Computed values

Formula & System & Method & Remark & Core-level O 1s binding energy (from the vacuum level of the adsorbate-free surface, calibrated to one measured line) [eV] & Core-level O 1s binding-energy shift (relative to the substrate's own line) [eV] \\
\hline
hydroxylated m-HfO2(-111) with terminal and bridging OH coverages of 2.3 and 2.3 nm⁻² & O atom (in F4HMoO; bonded to H and Mo, and to Hf of the surface) of the adsorbed product of the step O-MoF5* + H2O → O-MoF4(OH)* + HF (earlier: MoF6 binds at O-H and loses F as HF), adsorbed at a surface density of 0.76 × 10¹⁴ per cm² & PBEsol ΔSCF on r²SCAN+rVV10 geometries & its lab check passed, but had no case like this; the product may have lower forms & 537.64 & 2.29 \\